DFT results

r2SCANh gives HfBa2S4 in #139 an E_f of -2.28 eV per atom.
HSE06 predicts that ordered In0.125Ga0.875As in #216 has a magnetic moment per atom of 0.00 μB/atom.
r2SCAN gives the (110) In4Ir4Ba3 surface in #217 a workfunction of 2.38 eV.
r2SCAN+rVV10 gives the (110) surface of AlSbI6 in C2/m a surface formation energy of 0.11 J m⁻².